We ran r2SCAN on AgAu2Zn in Cmmm and found that its resistivity times mean free path along worst axis is 11.1 ×10⁻¹⁶ Ω m².
We ran r2SCAN on La2Y2Mg in C2/m and found that its resistivity times mean free path along worst axis is 25.8 ×10⁻¹⁶ Ω m².
When DyOsB4 in Pbam is calculated with r2SCAN, the resistivity times mean free path along worst axis is 35.2 ×10⁻¹⁶ Ω m².
We ran r2SCAN on Ru2GaAs in P4/mmm and found that its resistivity times mean free path along worst axis is 16.6 ×10⁻¹⁶ Ω m².
When B19 MoIr in Pmma is calculated with r2SCAN, the resistivity times mean free path along worst axis is 8.20 ×10⁻¹⁶ Ω m².
We ran r2SCAN on TaW3 in Cm and found that its resistivity times mean free path along worst axis is 12.8 ×10⁻¹⁶ Ω m².
We ran r2SCAN on CuSb2 in Pnnm and found that its resistivity times mean free path along worst axis is 13.9 ×10⁻¹⁶ Ω m².
When Zr4FeRu3 in P4/mmm is calculated with r2SCAN, the resistivity times mean free path along worst axis is 36.4 ×10⁻¹⁶ Ω m².
We ran r2SCAN on Ag3In3Ga8 in Immm and found that its resistivity times mean free path along worst axis is 16.2 ×10⁻¹⁶ Ω m².
When Y5In2Bi in I4/mcm is calculated with r2SCAN, the resistivity times mean free path along worst axis is 45.9 ×10⁻¹⁶ Ω m² and the spin polarisation of current is 45 %.
When Ca2Rh5GeSi2 in P4/mbm is calculated with r2SCAN, the resistivity times mean free path along worst axis is 55.8 ×10⁻¹⁶ Ω m².
When La2Mg2In3 in Cmcm is calculated with r2SCAN, the resistivity times mean free path along worst axis is 79.0 ×10⁻¹⁶ Ω m².